Calculated properties

crystal, space group, functional, result
Li3AlSb2, "Ibam, orthorhombic", r2SCAN+SOC, valence-band spin-splitting energy 0.00 meV; spin-splitting coefficient α_VB 0.00 eV Å; magnitude of the conduction-band spin splitting 0.00 meV; conduction band spin splitting parameter α_c 0.00 eV Å
C15H14Br2N2O3, P-1, r2SCAN+SOC, valence-band spin-splitting energy 0.00 meV; spin-splitting coefficient α_VB 0.00 eV Å; magnitude of the conduction-band spin splitting 0.00 meV; conduction band spin splitting parameter α_c 0.00 eV Å
RbNbOBr4, "C2, monoclinic", r2SCAN+SOC, valence-band spin-splitting energy 44 meV; spin-splitting coefficient α_VB 0.56 eV Å; magnitude of the conduction-band spin splitting 17 meV
SbP3O9, "C222_1, orthorhombic", r2SCAN+SOC, valence-band spin-splitting energy 5 meV; spin-splitting coefficient α_VB 0.11 eV Å; magnitude of the conduction-band spin splitting 33 meV
Na2AuBi, "Cmcm, orthorhombic", r2SCAN+SOC, valence-band spin-splitting energy 0.00 meV; spin-splitting coefficient α_VB 0.00 eV Å; magnitude of the conduction-band spin splitting 0.00 meV; conduction band spin splitting parameter α_c 0.00 eV Å
BaInBrCl2, "P2_1/m, monoclinic", r2SCAN+SOC, valence-band spin-splitting energy 0.00 meV; spin-splitting coefficient α_VB 0.00 eV Å; magnitude of the conduction-band spin splitting 0.00 meV; conduction band spin splitting parameter α_c 0.00 eV Å
Na2RhH5, "Pnma, orthorhombic", r2SCAN+SOC, valence-band spin-splitting energy 0.00 meV; spin-splitting coefficient α_VB 0.00 eV Å; magnitude of the conduction-band spin splitting 0.00 meV; conduction band spin splitting parameter α_c 0.00 eV Å
MgSb2H4F16, "P-1, triclinic", r2SCAN+SOC, valence-band spin-splitting energy 0.00 meV; spin-splitting coefficient α_VB 0.00 eV Å; magnitude of the conduction-band spin splitting 0.00 meV; conduction band spin splitting parameter α_c 0.00 eV Å
SrThV2O8, "I-4m2, tetragonal", r2SCAN+SOC, valence-band spin-splitting energy 0.00 meV; magnitude of the conduction-band spin splitting 0.00 meV
Rb3LiMg2Cl8, "P-3m1, trigonal", r2SCAN+SOC, valence-band spin-splitting energy 0.00 meV; spin-splitting coefficient α_VB 0.00 eV Å; magnitude of the conduction-band spin splitting 0.00 meV; conduction band spin splitting parameter α_c 0.00 eV Å
discandium trisulfide, "P-1, triclinic", r2SCAN+SOC, valence-band spin-splitting energy 0.00 meV; spin-splitting coefficient α_VB 0.00 eV Å; magnitude of the conduction-band spin splitting 0.00 meV; conduction band spin splitting parameter α_c 0.00 eV Å
Cs4HCl2F, P2/m, r2SCAN+SOC, valence-band spin-splitting energy 0.00 meV; spin-splitting coefficient α_VB 0.00 eV Å; magnitude of the conduction-band spin splitting 0.00 meV; conduction band spin splitting parameter α_c 0.00 eV Å
Rb3TcH8, "I-42m, tetragonal", r2SCAN+SOC, valence-band spin-splitting energy 0.00 meV; magnitude of the conduction-band spin splitting 8 meV; conduction band spin splitting parameter α_c 0.10 eV Å
Rb4MgAs2, "R-3m, rhombohedral", r2SCAN+SOC, valence-band spin-splitting energy 0.00 meV; spin-splitting coefficient α_VB 0.00 eV Å; magnitude of the conduction-band spin splitting 0.00 meV; conduction band spin splitting parameter α_c 0.00 eV Å
C8H10Cl2N6Zn, "C2/c, monoclinic", r2SCAN+SOC, valence-band spin-splitting energy 0.00 meV; spin-splitting coefficient α_VB 0.00 eV Å; magnitude of the conduction-band spin splitting 0.00 meV; conduction band spin splitting parameter α_c 0.00 eV Å
LiCePO, "P4/nmm, tetragonal", r2SCAN+SOC, valence-band spin-splitting energy 0.00 meV; spin-splitting coefficient α_VB 0.00 eV Å; magnitude of the conduction-band spin splitting 0.00 meV; conduction band spin splitting parameter α_c 0.00 eV Å
Cs2KAt3, "P-3m1, trigonal", r2SCAN+SOC, valence-band spin-splitting energy 0.00 meV; spin-splitting coefficient α_VB 0.00 eV Å; magnitude of the conduction-band spin splitting 0.00 meV; conduction band spin splitting parameter α_c 0.00 eV Å
K2AuPO4, "P2_1/m, monoclinic", r2SCAN+SOC, valence-band spin-splitting energy 0.00 meV; spin-splitting coefficient α_VB 0.00 eV Å; magnitude of the conduction-band spin splitting 0.00 meV; conduction band spin splitting parameter α_c 0.00 eV Å
Li6B4O9, "P2_1/c, monoclinic", r2SCAN+SOC, valence-band spin-splitting energy 0.00 meV; spin-splitting coefficient α_VB 0.00 eV Å; magnitude of the conduction-band spin splitting 0.00 meV; conduction band spin splitting parameter α_c 0.00 eV Å
SrCe2PN5, "I4/mcm, tetragonal", r2SCAN+SOC, valence-band spin-splitting energy 0.00 meV; spin-splitting coefficient α_VB 0.00 eV Å; magnitude of the conduction-band spin splitting 0.00 meV; conduction band spin splitting parameter α_c 0.00 eV Å
Zn2PdF8, "C2/m, monoclinic", r2SCAN+SOC, valence-band spin-splitting energy 0.00 meV; spin-splitting coefficient α_VB 0.00 eV Å; magnitude of the conduction-band spin splitting 0.00 meV; conduction band spin splitting parameter α_c 0.00 eV Å
PbZrSiO5, "C2/c, monoclinic", r2SCAN+SOC, valence-band spin-splitting energy 0.00 meV; spin-splitting coefficient α_VB 0.00 eV Å; magnitude of the conduction-band spin splitting 0.00 meV; conduction band spin splitting parameter α_c 0.00 eV Å
caesium auride, "Cmcm, orthorhombic", r2SCAN+SOC, valence-band spin-splitting energy 0.00 meV; spin-splitting coefficient α_VB 0.00 eV Å; magnitude of the conduction-band spin splitting 0.00 meV; conduction band spin splitting parameter α_c 0.00 eV Å
IrAsSe, "Pca2_1, orthorhombic", r2SCAN+SOC, valence-band spin-splitting energy 61 meV; magnitude of the conduction-band spin splitting 10 meV; conduction band spin splitting parameter α_c 0.24 eV Å